## Hf2CoNiPt2Si4 (space group Cm, monoclinic)
DFT (PBE) results
remark: doubtful: it includes the strain energy of another functional's geometry
mixing energy relative to Hf2CoNi3Si4 and Hf2CoPt3Si4 in the Cm structure: -7.004 meV per atom